DFT-PBEsol run on L12 PtNi3, under biaxial strain of +0.5% in the (001) plane (remark: without LO-TO splitting) finished: highest-frequency Γ mode without LO–TO splitting = 264 cm^-1
BEEF-vdW run on InAsS (space group P2_1/m, No. 11), +1.6% strain applied along the [100] axis (remark: without LO-TO splitting) finished: highest-frequency Γ mode without LO–TO splitting = 277 cm^-1
PBEsol+D3(BJ) run on BiNO2F6 (space group Cmmm, No. 65) (remark: doubtful: it relaxed to a cell whose proportions differ from the given one's by over 8%; without LO-TO splitting) finished: highest-frequency Γ mode without LO–TO splitting = 2359 cm^-1
DFT-HSE06 run on VTaGe4 (space group C2/m, No. 12) (remark: without LO-TO splitting) finished: highest-frequency Γ mode without LO–TO splitting = 263 cm^-1
DFT-r2SCAN run on TiWCr2 (space group Fm-3m, No. 225) (remark: without LO-TO splitting) finished: highest-frequency Γ mode without LO–TO splitting = 315 cm^-1
DFT-PBEsol run on BaSrCu3O5 (space group Amm2, No. 38), under biaxial strain of -1% in the (001) plane (remark: without LO-TO splitting) finished: highest-frequency Γ mode without LO–TO splitting = 586 cm^-1
DFT-PBEsol run on MoPAs (space group Cmc2_1, No. 36), under biaxial strain of -1.5% in the (001) plane (remark: without LO-TO splitting) finished: highest-frequency Γ mode without LO–TO splitting = 449 cm^-1
DFT-PBEsol run on LiCaSb (space group P4/nmm, No. 129) (remark: without LO-TO splitting) finished: highest-frequency Γ mode without LO–TO splitting = 376 cm^-1
DFT-PBEsol run on Pt2IrCu3 (space group P4/mmm) (remark: without LO-TO splitting) finished: highest-frequency Γ mode without LO–TO splitting = 246 cm^-1
DFT-PBEsol run on PtAg3 (space group Pm-3m), -1% uniaxial strain along [001] (remark: without LO-TO splitting) finished: highest-frequency Γ mode without LO–TO splitting = 190 cm^-1
MACE-MPA-0+D3(BJ) (machine-learned potential) run on H2HgNCl (space group Pmma, No. 51), +1% strain applied along the [010] axis (remark: without LO-TO splitting) finished: highest-frequency Γ mode without LO–TO splitting = 3227 cm^-1
DFT-PBEsol run on Sc2O2S (space group P-3m1, No. 164), -1.5% strain applied along the [0001] axis (remark: without LO-TO splitting) finished: highest-frequency Γ mode without LO–TO splitting = 509 cm^-1
DFT-r2SCAN run on Rb2LiBi (space group Cmcm, No. 63), under biaxial strain of -1% in the (001) plane (remark: without LO-TO splitting) finished: highest-frequency Γ mode without LO–TO splitting = 416 cm^-1
PET-OMAD-S (machine-learned potential) run on PbGeSi4 (space group Imm2) (remark: without LO-TO splitting) finished: highest-frequency Γ mode without LO–TO splitting = 448 cm^-1
DFT-PBEsol run on MoIr3 (space group P63/mmc) (remark: without LO-TO splitting) finished: highest-frequency Γ mode without LO–TO splitting = 225 cm^-1
DFT-PBEsol run on MoP2 (space group Cmc2_1, No. 36), -1% strain applied along the [100] axis (remark: without LO-TO splitting) finished: highest-frequency Γ mode without LO–TO splitting = 529 cm^-1
DFT-r2SCAN run on BaHgAsH (space group P4/nmm, No. 129), -1.5% biaxial strain in (001), no Poisson relaxation (remark: without LO-TO splitting) finished: highest-frequency Γ mode without LO–TO splitting = 797 cm^-1
DFT-PBEsol run on CsZnP (space group P-6m2, No. 187) (remark: without LO-TO splitting) finished: highest-frequency Γ mode without LO–TO splitting = 314 cm^-1
DFT-PBEsol run on Si4C3Ge (space group P-43m, No. 215) (remark: without LO-TO splitting) finished: highest-frequency Γ mode without LO–TO splitting = 650 cm^-1
MACE-MPA-0 (machine-learned potential) run on Pd3In (space group Pm-3m) (remark: without LO-TO splitting) finished: highest-frequency Γ mode without LO–TO splitting = 172 cm^-1
DFT-PBEsol run on ZrPd2O6 (space group P-31m, No. 162), -0.5% strain applied along the [1-100] axis (remark: without LO-TO splitting) finished: highest-frequency Γ mode without LO–TO splitting = 718 cm^-1
DFT-PBEsol run on InGaAl3N5 (space group Imm2, No. 44) (remark: without LO-TO splitting) finished: highest-frequency Γ mode without LO–TO splitting = 775 cm^-1
DFT-PBEsol run on Al4AsS3 (space group I4/mmm, No. 139), +3.6% strain applied along the [001] axis (remark: without LO-TO splitting) finished: highest-frequency Γ mode without LO–TO splitting = 309 cm^-1
PET-OMAD-S (machine-learned potential) run on Y2AlSi2 (space group Immm, No. 71), under biaxial strain of +0.5% in the (001) plane (remark: without LO-TO splitting) finished: highest-frequency Γ mode without LO–TO splitting = 380 cm^-1
DFT-r2SCAN run on SrPdO3 (space group P6_322, No. 182) (remark: without LO-TO splitting) finished: highest-frequency Γ mode without LO–TO splitting = 616 cm^-1
PET-OMat-S (machine-learned potential) run on CsIrSe2 (space group R3m) (remark: without LO-TO splitting) finished: highest-frequency Γ mode without LO–TO splitting = 208 cm^-1
PET-OMat-S (machine-learned potential) run on ZrIrCoAl (space group F-43m, No. 216) (remark: without LO-TO splitting) finished: highest-frequency Γ mode without LO–TO splitting = 272 cm^-1
SevenNet-l3i5 (machine-learned potential) run on RbMgAuSe2 (space group P2/c, No. 13) (remark: without LO-TO splitting) finished: highest-frequency Γ mode without LO–TO splitting = 288 cm^-1
DFT-PBEsol run on InGa3SbAs3 (space group Amm2, No. 38) (remark: without LO-TO splitting) finished: highest-frequency Γ mode without LO–TO splitting = 249 cm^-1
DFT-PBEsol run on Rb2KInBr4 (space group P2/m, No. 10), -1% strain applied along the [001] axis (remark: without LO-TO splitting) finished: highest-frequency Γ mode without LO–TO splitting = 119 cm^-1
MACE-MPA-0 (machine-learned potential) run on Nb2Pd2LiAg (space group Amm2, No. 38), lattice parameters set to Zr2Pd2LiAg values (remark: without LO-TO splitting) finished: highest-frequency Γ mode without LO–TO splitting = 382 cm^-1
DFT-PBEsol run on CsNaMoCl6 (space group P312, No. 149), under biaxial strain of -1.2% in the (0001) plane (remark: without LO-TO splitting) finished: highest-frequency Γ mode without LO–TO splitting = 327 cm^-1